{"compound": "InGaSe2", "space_group": "R3m", "system": "sheet, 1 layer", "method": "PBE0@PBE", "calculated energy band gap [eV]": 3.0}
{"compound": "Mo₄S₃Te₅", "space_group": "Cm, no. 8", "system": "selenium at the sulfur position (Se(S)) (site 3 of 3), 1/6 substitution", "method": "revTPSS", "remark": "doubtful: it includes the strain energy of another functional's geometry", "substitution energy [eV]": 0.2}
{"compound": "GaInSc₂O₆", "space_group": "R3, no. 146", "system": "neutral scandium vacancy (V(Sc)) (site 1 of 2), periodic cell with 40 atoms", "method": "HSE06 hybrid DFT", "calculated largest energy gap near the Fermi level [eV]": 2.760, "calculated energy of the lowest unoccupied state relative to the highest occupied state [eV]": 1.490, "net magnetic moment of the simulation cell (spin only) [μ_B]": 3, "largest on-site spin moment [μ_B]": 0.726}
{"compound": "MgSiO3", "space_group": "C2/m", "system": "(100) surface, 10.3 Å film", "method": "DFT (PBEsol)", "ionization potential (IP) [eV]": 6.5}
{"compound": "FeLiP (100) surface", "space_group": "P4/nmm, no. 129", "system": "film thickness 9.1 Å", "method": "DFT (PBE)", "remark": "doubtful", "density of electronic states g(E) within roughly 0.2 eV on either side of the Fermi level [states/eV per atom]": 0.679}
{"compound": "CoGa", "system": "slab cut parallel to the (110) plane, ~12 Å thick", "method": "DFT (PBE)", "density of electronic states g(E) within roughly 0.2 eV on either side of the Fermi level [states/eV per atom]": 0.595}
{"compound": "Al₂TiHf₃C₂", "space_group": "P3m1, no. 156", "system": "tungsten at the titanium position (W(Ti)), 1/4 substitution", "method": "r2SCAN meta-GGA", "a-axis lattice constant [angstrom]": 3.211, "lattice parameter c [angstrom]": 14.11, "mean distance between the dopant and its 3 nearest neighbours [angstrom]": 2.128, "change in cell volume per atom [%]": -0.766}
{"compound": "HfMgB₄", "space_group": "Pmmm, no. 47", "system": "neutral hydrogen interstitial (Hᵢ), 24-atom host supercell, chemical potentials taken from the elemental phases", "method": "TPSS", "remark": "doubtful: it includes the strain energy of another functional's geometry", "E_form [eV]": 1.1}
{"compound": "Al₂PAs", "space_group": "R3m, no. 160", "system": "sulfur at the arsenic position (S(As)), +1.5% equibiaxial strain in (0001) ∥ cubic {111}, replacing 1 in every 7", "method": "PET-OMat-S (machine-learned potential)", "substitution energy [eV]": -0.5}
{"compound": "Mg4GeSiO8", "space_group": "P3m1", "system": "Sn substituting for Mg (site 2 of 2), 1 in 8", "method": "PBE0@PBE", "calculated largest energy gap near the Fermi level [eV]": 3.220, "calculated energy of the lowest unoccupied state relative to the highest occupied state [eV]": 3.220}
{"compound": "HfSSe", "space_group": "P2/m, no. 10", "system": "freestanding sheet, 4L", "method": "PBE+D3(BJ)", "electron affinity χ [eV]": 5.3}
{"compound": "Fe", "space_group": "Fm-3m", "system": "neutral Fe interstitial, 27-atom cell, from the pure elements", "method": "EAM (force field)", "E_form [eV]": 4.8}